An O atom (bonded to 1 In, 1 Ga and 1 Zn; 3.09 Å from the defect) at an O vacancy (charge +2; the missing O was bonded to 1 In and 2 Ga; nearest metals In at 2.3 Å, Ga at 2.5 Å, Zn at 2.9 Å, Ga at 3.1 Å and Ga at 3.5 Å) in low-density a-InGaZnO4 (ρ = 5.53 g/cm³) was studied in r2SCAN (remark: not checked against measurements; a learned potential made the glass; without the cell's charged background, about 0.2 eV higher per unit of positive charge; with the core hole its sign may differ), where its O 1s binding energy shift in the initial-state approximation, relative to the O mean in the pristine film equals -0.15 eV and its defect-induced initial-state shift in the O 1s binding energy of the same atom equals 0.15 eV.